crystal  case  method  remark  result
Al2O3 on the As-terminated (001) face of In0.5Ga0.5As  regular As-As bond with added 2 H (charge +2; 1.1 Å into the In0.5Ga0.5As from the interface; nearest its centre are H at 1.2 Å, As at 1.9 Å and H at 1.9 Å) in a stack  PBEsol on HSE06 geometries  atoms' shifts narrowly missed their lab check; one small model of the interface; the alloy is an ordered stand-in; atoms move off their sites  defect-induced As 3d BE shift in the initial-state approximation (one atom, 1.9 Å from the defect center) 1.02 eV; defect-induced As 3d BE shift in the initial-state approximation (one atom, 2.5 Å from the defect center) 0.39 eV; defect-induced In 3d BE shift in the initial-state approximation (one atom, 2.9 Å from the defect center) 0.65 eV; defect-induced Ga 2p BE shift in the initial-state approximation (one atom, 3.0 Å from the defect center) 0.48 eV; defect-induced O 1s BE shift in the initial-state approximation (one atom, 3.1 Å from the defect center) 0.69 eV; defect-induced Al 2p BE shift in the initial-state approximation (one atom, 3.3 Å from the defect center) 0.58 eV
HfO2/GaAs(110) interface  As dangling bond (backed by three Ga) (charge -1; 0.7 Å into the GaAs from the interface; nearest its centre are As at 0.0 Å, Ga at 2.4 Å and Ga at 2.4 Å) in a stack  PBEsol on HSE06 geometries  atoms' shifts narrowly missed their lab check; one small model of the interface  defect-induced As 3d BE shift in the initial-state approximation (one atom, 3.8 Å from the defect center) -0.31 eV; defect-induced As 3d BE shift in the initial-state approximation (one atom, 3.9 Å from the defect center) -0.25 eV; defect-induced Hf 4f BE shift in the initial-state approximation (one atom, 3.9 Å from the defect center) -0.19 eV; defect-induced Hf 4f BE shift in the initial-state approximation (one atom, 4.0 Å from the defect center) -0.11 eV; defect-induced As 3d BE shift in the initial-state approximation (one atom, 4.0 Å from the defect center) -0.22 eV; defect-induced O 1s BE shift in the initial-state approximation (one atom, 4.1 Å from the defect center) -0.16 eV